Simulation summary

HfZrO4 (space group Pc), Ga on Hf's site next to a vacancy of O, on the O site with 2 Hf + 1 Zr neighbours at a mean 2.11 Å, net spin 0 μB at charge -1 and 1 μB at charge -2
functional: r²SCAN
remark: such barriers missed their lab check, and real ones can be far lower
ΔEb for electron capture, q = -1 (classical, from potential energy curves along the configuration coordinate): 0.11 eV

monoclinic HfO2 (space group P21/c), carbon-on-oxygen substitution next to a tin-on-hafnium substitution, O site surrounded by 4 Hf atoms averaging 2.20 Å away, m_tot(q = 0) = 2 μB, m_tot(q = -1) = 1 μB, q = 0 not in its ground-state configuration
functional: HISS
remark: one charge is never the lowest (negative U); the host also self-traps holes; such barriers missed their lab check, and real ones can be far lower
classical barrier for hole capture at charge state -1 (configuration-coordinate diagram): 1.30 eV
Marcus barrier for hole capture in charge state -1: 1.14 eV

4H-SiC, silicon-on-carbon antisite defect next to a fluorine interstitial, at the k site of the C sublattice, magnetization 1 μB (charge state +2) and 0 μB (charge state +1), metastable geometry in charge state +2
functional: DD-r2SCAN
remark: one charge is never the lowest (negative U); such barriers missed their lab check, and real ones can be far lower
classical barrier for hole capture at charge state +1 (configuration-coordinate diagram): 0.01 eV
Marcus barrier for hole capture in charge state +1: 0.02 eV

diamond cubic Si (space group Fd-3m), Bi on Si's site next to Te on Si's site, net spin 0 μB at charge +1 and 1 μB at charge 0
functional: DD-r2SCAN
remark: it has rearranged away from the named sites; from an extrapolated curve; such barriers missed their lab check, and real ones can be far lower
ΔEb for electron capture, q = +1 (classical, from potential energy curves along the configuration coordinate): 0.12 eV